{"formula": "α-cristobalite silica (001)", "sg": "No. 92", "case": "10.6 Å slab", "xc": "SCAN", "remark": "doubtful: it includes the strain energy of another functional's geometry", "surface energy [J m-2]": 2.2, "experiment": "SiO2 (amorphous): mean surface energy 0.26 J/m² (296 K, total surface energy (enthalpy), heat of solution)"}
{"formula": "orthorhombic Nb5Ni (100)", "sg": "No. 65", "case": "9.1 Å slab", "xc": "vdW-DF3-opt2", "remark": "doubtful: it includes the strain energy of another functional's geometry", "surface energy [J m-2]": 2.4}